DFT results

Calculations on trigonal SrZn2N2 (space group P-3m1, #164) with the Wannier-Mott model (on r2SCAN's masses and permittivity) (remark: by the Wannier-Mott model) yield a calculated Eb of the optical-gap exciton of 0.02 eV.
Calculations on the (114) surface of ScPt7Si2 (space group I4/mmm) with DFT-r2SCAN yield a surface energy per unit area of 1.86 J/m^2.
With DFT-r2SCAN, we obtain for cubic La3RuIn (space group Pm-3m, #221) an atomic volume of 32.5 Å3/atom.
With r2SCAN+U+rVV10, we obtain for a (110) slab of orthorhombic Ti3SnO8 (space group Cmmm, #65) a surface energy per unit area of 1.33 J/m^2.
Calculations on Al2GeO5 (space group Pnnm) with DFT-HSE06 yield a calculated minimum vertical gap between the valence and conduction bands of 5.74 eV, a mass density of 3.80 g cm⁻³ and an energy relative to competing phases of 9 meV atom⁻¹.
With G0W0 from r2SCAN (with r2SCAN's spin-orbit coupling added), we obtain for tetragonal PbZrO4 (space group I41/a, #88) a calculated smallest direct gap from G0W0 with spin-orbit coupling of 3.06 eV and a calculated direct QP gap minus fundamental QP gap (G_0W_0, SOC included) of 0.00 eV.
With DFT-HSE06, we obtain for cubic Gd3InO6 (space group Ia-3, #206) a highest magnetic moment on any atom of 6.87 μ_B, a volume magnetization μ0M of 0.00 T and an E(lowest non-FM order) − E(FM) of -3 meV per magnetic atom.
Calculations on barium monoferrite (BaFe2S4) with DFT-r2SCAN yield a highest magnetic moment on any atom of 3.16 μ_B and a volume magnetization μ0M of 0.00 T.
Calculations on orthorhombic ordered MgSe0.8S0.2 (space group Immm, #71) with diffusion Monte Carlo on cohesion (with LDA's fixed nodes, against r2SCAN) yield a change in cohesive energy on going from DFT to diffusion QMC of -0.01 eV/atom.
Calculations on gamma′-Cu3Al with revTPSS yield a mass density of 7.58 g cm⁻³ and an electronic DOS g(EF) of 0.33 per eV per atom.
With DFT-r2SCAN, we obtain for Li3Pd4Bi (space group I4/mmm) a bulk modulus B0 of 89 GPa.
Calculations on cubic Zn3BeTe4 (space group P-43m, #215) with DFT-r2SCAN yield a formation energy per atom of -0.53 eV/atom.
Calculations on rhombohedral Ho3ScO6 (space group R-3, #148) with HSE06, on r2SCAN+rVV10's cells (remark: 4f levels left out) yield a HSE06 gap pressure coefficient ∂Eg/∂p of 33.9 meV per GPa and a HSE06 band gap volume deformation potential of -5.64 eV.
With r2SCAN+U, we obtain for spinel CdFe2O4 (space group Fd-3m, #227) a mass density of 5.75 g cm⁻³ and an energy relative to competing phases of 15 meV atom⁻¹. When it is measured, the density is 5.76 g/cm³ (spinel, X-ray density).
With DFT-r2SCAN, we obtain for tetragonal GdNi2B2 (space group I4/mmm, #139) a shear modulus of elasticity of 87 GPa and a Young's modulus of 216 GPa.
With DFT-r2SCAN, we obtain for orthorhombic CeNiC2 (space group Amm2, #38) (remark: the magnetic order is undecided) a highest magnetic moment on any atom of 0.76 μ_B, a volume magnetization μ0M of 0.00 T and an abs(P(EF)) of 0.00 %.
With DFT-r2SCAN, we obtain for tetragonal HfCoGa5 (space group P4/mmm, #123) a net magnetization of 0.00 μB per atom.
With r2SCAN+rVV10, we obtain for monoclinic VTe2 a mass density of 6.50 g cm⁻³, an energy relative to competing phases of 95 meV atom⁻¹, a cohesive energy of 3.74 eV/atom and an electronic DOS g(EF) of 0.52 per eV per atom.
Calculations on orthorhombic Ti6AuGa5 (space group Immm, #71) with DFT-r2SCAN (remark: the magnetic order is undecided) yield a highest magnetic moment on any atom of 0.75 μ_B, a volume magnetization μ0M of 0.00 T, an abs(P(EF)) of 0.00 % and an E(lowest non-FM order) − E(FM) of -5 meV per magnetic atom.
With r2SCAN+rVV10, we obtain for trigonal TmNiI (space group P-3m1, #164) (remark: 4f levels left out) an exfoliation energy per unit area of 14.7 meV/Å^2, an isolated-layer ionization energy IE (work function if metallic) of 4.329 eV, a calculated Eg(monolayer) − Eg(bulk) of 0.00 eV and a vacuum level offset ΔE_vac between the two sides of an isolated layer of 0.00 eV.
With DFT-r2SCAN, we obtain for tetragonal CuGaSnSe4 (space group I-4, #82) a shear modulus of elasticity of 23 GPa and a Young's modulus of 58 GPa.
With DFT-r2SCAN, we obtain for the (331) surface of Co2MnSn (space group Fm-3m) an electron work function of 4.28 eV.
Calculations on orthorhombic Cs2CoO3 (space group Cmce, #64) with DFT-r2SCAN yield a net magnetization of 0.00 μB per atom.
Calculations on rhombohedral Mg2ScSbO6 (space group R3, #146) with DFT-r2SCAN yield a formation energy per atom of -2.73 eV/atom.